Simulation summary

hybrid DFT (HSE06) run on BeAl7Ta16O48 (Amm2, No. 38) finished: computed energy band gap = 1.35 eV
DFT (r2SCAN) run on MgSnN2 (Pna21) finished: magnetic moment per atom = 0.00 μB per atom
revTPSS run on MgTi6TaN8 (Fm-3m, No. 225) finished: E_form = -1.65 eV per atom
r2SCAN+rVV10 run on LiNb2S4 (Pnnm, No. 58), (010) slab finished: surface energy per unit area = 0.46 J/m2
hybrid DFT (HSE06) run on ordered Ga3.5Al3.5O9 (R32, No. 155) finished: computed energy band gap = 2.61 eV
DFT (r2SCAN) run on Hf2BN (R3m) finished: E_form = -1.35 eV per atom
DFT (r2SCAN) run on Ti5O (C2/c, No. 15), (11-2) slab finished: surface energy per unit area = 2.24 J/m2
DFT (r2SCAN) run on B6Sb (P-3m1, No. 164) finished: compression modulus = 42 GPa